trigonal AuCuSbBi (P3m1) was studied in r²SCAN (remark: doubtful), where its mean carrier speed at the Fermi energy equals 8.124 10⁵ m/s.
orthorhombic WTiO4 (Cmmm) (+1% uniaxial strain along [010]) was studied in PBEsol, where its calculated energy gap equals 0.00 eV.